According to r2SCAN on r2SCAN+rVV10 geometries, a C atom (bonded to H and 2 C, and to Mo of the surface; C-C 1.44 to 1.47 Å, C-surface Mo 2.15 Å) of intact adsorbed thiophene on bare Mo(110) (coverage 0.89 per nm²) (remark: at best metastable, as a reacted form is lower) has a Bader charge of C (ground state) of -0.16 e, a Bader charge of C (with the core hole, counting its charge) of -1.23 e and an adsorbate's gain of Bader electrons with the core hole (which overstates the charge transfer) of 0.85.
According to r2SCAN on r2SCAN+rVV10 geometries, a C atom (bonded to 3 H and N; C-N 1.40 Å; one of 3 alike) of intact adsorbed Al(NMe2)3 on Ru(0001) with one hcp-bound O atom per four top-layer Ru atoms (2×2 periodicity) (coverage = 0.99/nm2) has a Bader charge of C (ground state) of 0.44 e, a Bader charge of C (with the core hole, counting its charge) of -0.71 e and an adsorbate's gain of Bader electrons with the core hole (which overstates the charge transfer) of 0.58.
At the r2SCAN on r2SCAN+rVV10 geometries level, a C atom (in C5HF6O2; bonded to 3 F and C; one of 2 alike) of reacted hexafluoroacetylacetone (enol) (split into C5HF6O2 (on Al) and H (on O)) on clean (0001) face of Al2O3 in the alpha phase (coverage = 0.73/nm2) (remark: other products may be lower; less sure, as electrons probably drifted into a level that the hole pulls down) shows a Bader charge of C (with the core hole, counting its charge) of 0.92 e and an adsorbate's gain of Bader electrons with the core hole (which overstates the charge transfer) of 0.10.
At the r2SCAN on r2SCAN+rVV10 geometries level, a C atom (in CH3O3S; bonded to 3 H and S) of reacted MeSO3H (split into CH3O3S (on Hf) and H (on O)) on a-HfO2 with OH coverage of 6.7 nm⁻² (coverage = 0.84/nm2) (remark: one small patch, and a learned potential made the glass; other products may be lower) shows a Bader charge of C (ground state) of -0.13 e, a Bader charge of C (with the core hole, counting its charge) of -1.18 e and an adsorbate's gain of Bader electrons with the core hole (which overstates the charge transfer) of 0.11.
According to r2SCAN on r2SCAN+rVV10 geometries, a C atom (bonded to H and C, and to Si of the surface; one of 2 alike) of intact adsorbed C2H2 on Si(100)-p(2×2) (clean, buckled dimers) (coverage = 0.85/nm2) has a Bader charge of C (ground state) of -0.75 e.
At the r2SCAN on r2SCAN+rVV10 geometries level, a C atom (in C8H20HfO4; bonded to 2 H, O and C; C-O 1.45 Å, C-C 1.51 Å) of reacted Hf(OEt)4 (split into C6H15HfO3 (on O) and C2H5O (on Si)) on a-SiO2 with OH coverage of 4.1 nm⁻² (coverage = 0.34/nm2) (remark: one small patch, and a learned potential made the glass; the surface is metastable, as it has a lower form; other products may be lower) shows a Bader charge of C (ground state) of 0.47 e, a Bader charge of C (with the core hole, counting its charge) of -0.57 e and an adsorbate's gain of Bader electrons with the core hole (which overstates the charge transfer) of 0.10.
According to r2SCAN on r2SCAN+rVV10 geometries, a C atom (bonded to 2 H, C and Si) of intact adsorbed Si(nPr)Cl3 on bare TiN(100) surface (coverage = 0.86/nm2) (remark: at best metastable, as a reacted form is lower; a bond of the surface opens) has a Bader charge of C (ground state) of -0.66 e.
At the r2SCAN on r2SCAN+rVV10 geometries level, a C atom (bonded to O and 3 C; one of 4 alike) of gaseous tetrakis(tert-butoxo)titanium (Ti(OtBu)4) (isolated molecule) shows a Bader charge of C (ground state) of 0.60 e, a Bader charge of C (with the core hole, counting its charge) of -0.50 e and a range of the initial-state C 1s shifts over the like atoms (highest less lowest) of 0.26 eV.
At the r2SCAN on r2SCAN+rVV10 geometries level, a C atom (in C4HF5; bonded to 2 F and C) of reacted hexafluorobutadiene (split into C4HF5 (with H from the slab, on N) and F (with no bond to the surface)) on AlN(0001) with 75% NH2 and 25% NH3 on the top-layer Al sites (coverage = 1.00/nm2) (remark: the slab has an unscreened polarization field; other products may be lower) shows a Bader charge of C (ground state) of 0.94 e, a Bader charge of C (with the core hole, counting its charge) of 0.24 e and an adsorbate's gain of Bader electrons with the core hole (which overstates the charge transfer) of 0.30.
According to r2SCAN on r2SCAN+rVV10 geometries, a C atom (in C2H5; bonded to 2 H and C, and to Si of the surface) of reacted ZnEt2 (split into C2H5Zn (on Ge) and C2H5 (on Si)) on Si0.5Ge0.5(100)-(2×1), with one H on each dimer atom (coverage 0.82 per nm²) (remark: one random arrangement of the alloy; other products may be lower) has a Bader charge of C (ground state) of -0.67 e, a Bader charge of C (with the core hole, counting its charge) of -1.39 e and an adsorbate's gain of Bader electrons with the core hole (which overstates the charge transfer) of 0.30.
At the r2SCAN on r2SCAN+rVV10 geometries level, a C atom (bonded to 2 H, C and Al; one of 3 alike) of intact adsorbed AlEt3 on amorphous Si3N4 slab terminated by NH2 (4.3 nm⁻²) and NH (4.3 nm⁻²) (coverage = 0.86/nm2) (remark: one small patch, and a learned potential made the glass; the surface is metastable, as it has a lower form) shows a Bader charge of C (ground state) of -0.61 e, a Bader charge of C (with the core hole, counting its charge) of -1.27 e, an adsorbate's gain of Bader electrons with the core hole (which overstates the charge transfer) of 0.08 and a range of the initial-state C 1s shifts over the like atoms (highest less lowest) of 0.38 eV.
According to r2SCAN on r2SCAN+rVV10 geometries, a C atom (in C4O4W; bonded to O and W; one of 4 alike) of the adsorbed product of the step W(CO)5* → W(CO)4* + CO* (earlier: W(CO)6 dissociates at its bond to CO) on pristine iridium (111) substrate (coverage = 0.98/nm2) (remark: the product may have lower forms) has a Bader charge of C (ground state) of 0.84 e, a Bader charge of C (with the core hole, counting its charge) of 0.20 e, an adsorbate's gain of Bader electrons with the core hole (which overstates the charge transfer) of 0.89 and a range of the initial-state C 1s shifts over the like atoms (highest less lowest) of 0.26 eV.
According to r2SCAN, an O interstitial next to a C-on-Si antisite in 4H-SiC (4H polytype, charge 0, on the Si site with 4 C at 1.88 to 1.89 Å and the C site with 4 Si at 1.88 to 1.90 Å, atom: C with 4 C at 1.56 to 1.70 Å, part of the defect) has a Bader charge of C (ground state) of 0.08 e.
At the r2SCAN on r2SCAN+rVV10 geometries level, a C atom (bonded to 3 H and C; one of 2 alike) of intact adsorbed acetylacetone (enol) on bare MgO(100) surface (coverage = 0.71/nm2) (remark: at best metastable, as a reacted form is lower) shows a Bader charge of C (ground state) of -0.02 e, a Bader charge of C (with the core hole, counting its charge) of -1.14 e, an adsorbate's gain of Bader electrons with the core hole (which overstates the charge transfer) of 0.10 and a range of the initial-state C 1s shifts over the like atoms (highest less lowest) of 0.20 eV.